[LDA] ZrO2 in space group Pca2₁ (No. 29), coherent (nucleation-free) switching via the tetragonal phase, (111) film, 0% biaxial strain (remark: the same calculation in r2SCAN+rVV10 missed its lab check; real films switch at far lower fields): forward-switching intrinsic E_c, from the steepest gradient of the energy–polarization path = 11.2 MV/cm, intrinsic coercive field from max. dE/dP along the path, backward switching = 11.2 MV/cm
[r2SCAN] a-InGaZnO4 obtained at a quenching rate of 3 K ps⁻¹, Zn atom (bonded to 4 O; 2.63 Å from the defect) at interstitial H (charge -1; as H on metal; nearest metals Ga at 1.6 Å, In at 2.1 Å, Zn at 2.6 Å, Zn at 3.2 Å and Zn at 3.3 Å) (remark: such values missed their lab check; a learned potential made the glass; usually not the lowest form at this charge; includes a lasting rearrangement of the glass): ⁶⁷Zn NQCC (C_Q) = -22.7 MHz, η_Q = 0.12